AlNb3CN (space group P-3m1) by HISS → theoretical E_gap 0.00 eV
InTi3O (space group Pm-3m) by TASK → magnetic moment 0.81 μB per atom
MnCu (space group P4/mmm) by DFT (PBEsol) (remark: doubtful: it relaxed to a cell whose proportions differ from the given one's by over 8%) → magnetic moment 0.00 μB per atom
Mo2HfTi2 (space group R-3m) by DFT (PBEsol) → average volume per atom 16.7 Å³/atom